First-principles data

Compound; Case; Theory; Remark; Ionic polarization from formal charges [μC/cm²]
Ruddlesden-Popper Sr5Ti4O13 in which La occupies 1 of the Sr sites and Al occupies 1 of the Ti sites in each 2-formula-unit cell; lowest-energy configuration located, stress-free cell, space-group symmetry C2, ideal RP axes chosen with a ≤ b; DFT-LDA; "not checked against measurements; functionals disagree on whether it's polar; the cell is polar, so this may be a frozen ferroelectric's response; its symmetry isn't settled; includes local shifts around the defects"; 1.1
rutile TiO2 supercell (8 formula units) containing 1 oxygen vacancy and 2 Al substituting for Ti; (101) epilayer commensurately strained on IrO2, most stable atomic arrangement identified, sp. gr. P1, crystallographic axes of ideal rutile; GGA-PBEsol; "not checked against measurements; the film keeps a shear from its dopants' order; undoped rutile TiO2 comes out much too soft; includes local shifts around the defects"; 13.3
Sb/N co-substituted rutile TiO2 (1 Ti-site Sb and 1 O-site N per 16 f.u.); lowest-energy arrangement found, fully relaxed cell, space group Fmm2, axes of the ideal rutile cell with a ≤ b; DFT-LDA; "not checked against measurements; functionals disagree on whether it's polar; the cell is polar, so this may be a frozen ferroelectric's response; undoped rutile TiO2 comes out much too soft; includes local shifts around the defects"; 2.5
(In, F) co-substituted perovskite CaTiO3 (1 In on Ti sites and 1 F on O sites per 8 formula units); minimum-energy configuration among those sampled, fully optimized, P1 symmetry, a ≤ b ≤ c in pseudocubic notation; DFT-LDA; "not checked against measurements; functionals disagree on how polar it is; the cell is polar, so this may be a frozen ferroelectric's response; includes local shifts around the defects"; 3.9
perovskite BaTiO3 with 1 In for Ti and 1 Nb for Ti in 8 formula units; lowest arrangement found, stress-free, space group Cm, pseudocubic axes a ≤ b ≤ c; r2SCAN+rVV10; "not checked against measurements; the cell is polar, so this may be a frozen ferroelectric's response; includes local shifts around the defects"; 20.4
rutile TiO2 supercell (16 formula units) with 1 La and 1 V substituting for Ti atoms; most stable configuration found, cell and ions fully relaxed, P1 symmetry, ideal rutile axes (a ≤ b); DFT-LDA; "not checked against measurements; the rutile cell is partly reconstructed; the rutile cell can't hold a distortion that may lower it; the cell is polar, so this may be a frozen ferroelectric's response; undoped rutile TiO2 comes out much too soft; includes local shifts around the defects"; 6.4
Pb-alloyed RP Sr4Ti3O10 (4 Sr → Pb per 2 f.u.); lowest-energy configuration located, stress-free cell, space-group symmetry P1, ideal RP axes chosen with a ≤ b; DFT-LDA; "not checked against measurements; the cell is polar, so this may be a frozen ferroelectric's response; includes local shifts around the defects"; 2.9
(Bi, Li) co-doped BaTiO3 perovskite (1 Bi and 1 Li on Ba sites per 8 f.u.); lowest-energy configuration found, zero stress, space group P4mm, pseudocubic axes with a ≤ b ≤ c; r2SCAN+rVV10; "not checked against measurements; the cell is polar, so this may be a frozen ferroelectric's response; includes local shifts around the defects"; 41.8
(Bi, Sc) co-substituted perovskite SrTiO3 (1 Bi on Sr sites and 1 Sc on Ti sites per 8 formula units); one quasi-random cell, stress-free, space group R3, pseudocubic axes a ≤ b ≤ c; DFT-LDA; "not checked against measurements; the cell is polar, so this may be a frozen ferroelectric's response; omits the quantum motion that keeps real SrTiO3 non-polar; includes local shifts around the defects"; 23.4
In-doped BaTiO3 perovskite with 1 In on Ti sites and 1 interstitial hydrogen per 8 f.u.; minimum-energy configuration among those sampled, fully optimized, P1 symmetry, a ≤ b ≤ c in pseudocubic notation; GGA-PBEsol; "not checked against measurements; the cell is polar, so this may be a frozen ferroelectric's response; includes local shifts around the defects"; 17.8
Ruddlesden-Popper Sr4Ti3O10 with 1 Pb for Sr in 2 formula units; stress-free, space group P1, the ideal Ruddlesden-Popper cell's axes a ≤ b; DFT-LDA; "not checked against measurements; the cell is polar, so this may be a frozen ferroelectric's response; includes local shifts around the defects"; 4.5
(Al, P) co-doped anatase TiO2 (1 Al_Ti + 1 P_Ti in 16 f.u.); stress-free P1 structure, lowest-energy arrangement identified, parent anatase axes, a ≤ b; GGA-PBEsol; "not checked against measurements; the cell is polar, so this may be a frozen ferroelectric's response; includes local shifts around the defects"; 10.5
Pb-substituted perovskite BaTiO3 (1 Pb on Ba sites per 8 formula units); stress-free R3m crystal, a ≤ b ≤ c along the pseudocubic cell edges; GGA-PBEsol; "not checked against measurements; the cell is polar, so this may be a frozen ferroelectric's response; includes local shifts around the defects"; 24.7
a (110) superlattice of perovskite BaTiO3 and BaZrO3; 2 and 2 cation planes in turn, stress-free, space group Pma2, pseudocubic axes a ≤ b; DFT-LDA; "not checked against measurements; the cell is polar, so this may be a frozen ferroelectric's response"; 14.7